Simulation summary

hydroxylated α-Al2O3(0001), with 15.3 bridging OH per nm², band of the O-H stretch of weakly hydrogen-bonded OH bonded to two Al (mixed with the O-H stretch of hydrogen-bonded OH bonded to two Al; one mode per cell) at the reacting site after the step O-H* + SiMe3Cl → O-SiMe3* + HCl, 1.4 nm² cell / HSE06-D3(BJ) (remark: such values missed their lab check in r2SCAN+rVV10; the product may have lower forms) / ν̃_harm 3916 cm⁻¹
α-quartz SiO2 in P3221, interstitial B, charge +1, C1 symmetry, local vibrational mode: the 2nd highest of 3 / PBEsol at r2SCAN's lattice (remark: its lab check passed, but had no case like this; the structure may be metastable in r2SCAN) / ν_harm 1306 cm⁻¹
monoclinic ZrO2 in P21/c, C on O's site next to Ta on Zr's site, charge -1, at a 4-fold site of O, C1 symmetry, local vibrational mode: the only one, mainly a stretch of Ta-C / PBEsol at r2SCAN's lattice (remark: its lab check passed, but had no case like this) / ν_harm 856 cm⁻¹
(0001) face of beta-Si3N4 carrying 6.0 NH2 sites and 6.0 NH sites per nm², gain peak (mostly the bend of NH bonded to two Si; the 3rd highest in wavenumber of 3 such) in the infrared difference spectrum (after less before, reacting groups only, field normal to the surface, 20 cm-1 line width) of the step N-H* + SiH2I2 → N-SiH2I* + HI, A_cell = 1.5 nm² / r2SCAN+rVV10 (remark: such values missed their lab check in r2SCAN+rVV10; the product may have lower forms) / ν̃_harm 1177 cm⁻¹
HfZrO4 in Pc, C on O's site next to N on O's site, polar orthorhombic phase, Hf and Zr in alternate (001) planes, charge +1, at a 4-fold site of O, C1 symmetry, local vibrational mode: the only one, mainly a stretch of N-C / r2SCAN meta-GGA (remark: its lab check passed, but had no case like this) / ν_harm 1383 cm⁻¹ / harmonic LVM frequency (defect nitrogen as ¹⁵N instead of ¹⁴N) 1362 cm⁻¹ / harmonic frequency with ¹³C substituted for ¹²C at the defect C atom 1354 cm⁻¹
clean Si0.75Ge0.25(001)-2×1, band of the wag of SiH2 bonded to Si (mixed with the wag of H bonded to two Si; one mode per cell) at the reacting site after the step Si2H6(g) → Si2H5* + H* (at the two atoms of one dimer (bare Si and bare Si)), A_cell = 2.4 nm² / r2SCAN+rVV10 (remark: the product may have lower forms) / ν̃_harm 805 cm⁻¹ / harmonic band position after H → D exchange 593 cm⁻¹
hexagonal gallium(III) nitride, Ca at the Ga position complexed with Li at the Ga position (CaGa–LiGa), charge -2, Cs symmetry, local vibrational mode: the highest of 5 found about its light atoms, mainly a stretch of N-Li, in a phonon gap / PBEsol at r2SCAN's lattice (remark: its lab check passed, but had no case like this; the defect has a further local mode, which wasn't calculated; further local modes may be missing) / ν_harm 470 cm⁻¹
diamond cubic silicon, substitutional Al dopant complexed with interstitial O (Al_Si–O_i), charge +1, C2v symmetry, local vibrational mode: the highest of 3, shared by the defect's O and Al / RPBE at r2SCAN's lattice / harmonic frequency calculated in the 64-atom host supercell with one k-point 622 cm⁻¹
hydroxylated MgO(111), with 13.1 bridging OH per nm², band of the umbrella of CH3 bonded to Si (3 modes per cell) at the reacting site after the step O-H* + SiMe3(NMe2) → O-SiMe3* + HNMe2, A_cell = 0.9 nm² / DFT (PBEsol) (remark: such values missed their lab check in r2SCAN+rVV10; the product may have lower forms) / intensity-weighted harmonic frequency ΣI_iω_i/ΣI_i 1189 cm⁻¹
zinc blende cadmium telluride, As at the Te position complexed with interstitial H (As_Te–H_i), charge 0, C3v symmetry, local vibrational mode: the 2nd highest of 3, a bend or wag of H across its bond to As, 2-fold degenerate / PBEsol at r2SCAN's lattice / harmonic frequency calculated in the 64-atom host supercell with one k-point 442 cm⁻¹
OH-terminated monoclinic HfO2(001) (7.6 bridging OH nm⁻²), band of the bend of OH bonded to two Hf (the 2nd highest in wavenumber of 3 such; 4 modes per cell) at the reacting site before the step O-H* + HfCl4 → O-HfCl3* + HCl, A_cell = 1.1 nm² / rev-vdW-DF2 (remark: such values missed their lab check in r2SCAN+rVV10) / intensity-weighted harmonic frequency ΣI_iω_i/ΣI_i 692 cm⁻¹
bromellite (beryllia), B at the Be position complexed with interstitial H (B_Be–H_i), charge -2, C1 symmetry, local vibrational mode: the highest of 3, mainly a stretch of B-H / PBEsol at r2SCAN's lattice / ν_harm 2848 cm⁻¹
Ru(0001) with no preadsorbed species, band of the up-and-down vibration of H bonded to three Ru (one mode per cell) at the reacting site after the step EtSH → SEt* + H* (EtSH dissociates at a bond to H), A_cell = 1.0 nm² / rev-vdW-DF2 (remark: such values missed their lab check in r2SCAN+rVV10; the product may have lower forms) / ν̃_harm 1165 cm⁻¹
Ge(100)-(2×1) with 0.5 ML OH and 0.5 ML H (one of each on every dimer, OH all on one side of the row), band of the twist of CH2 bonded to C and N (mixed with the wag of CH2 bonded to C and N; the higher in wavenumber of 2 such; one mode per cell) at the reacting site after the step O-H* + Hf(NEtMe)4 → O-Hf(NEtMe)3* + HNEtMe, A_cell = 1.3 nm² / rev-vdW-DF2 (remark: the product may have lower forms) / ν̃_harm 1291 cm⁻¹
gaseous Bi(NH2), name: amidobismuth / ωB97X-D3(BJ) / harmonic wavenumber of normal mode 1 of 6 in order of increasing frequency 490 cm⁻¹ / harmonic wavenumber of normal mode 2 of 6 in order of increasing frequency 587 cm⁻¹ / harmonic wavenumber of normal mode 3 of 6 in order of increasing frequency 765 cm⁻¹ / harmonic wavenumber of normal mode 4 of 6 in order of increasing frequency 1559 cm⁻¹ / harmonic wavenumber of normal mode 5 of 6 in order of increasing frequency 3547 cm⁻¹ / harmonic wavenumber of normal mode 6 of 6 in order of increasing frequency 3644 cm⁻¹
B3 aluminum arsenide, O at the As position complexed with interstitial H (O_As–H_i), charge 0, Cs symmetry, local vibrational mode: the highest of 10 found about its light atoms, mainly a stretch of Al-H / PBEsol at r2SCAN's lattice (remark: further local modes may be missing; rough, as the stretch pulls hard on its neighbours) / harmonic frequency calculated in the 64-atom host supercell with one k-point 1594 cm⁻¹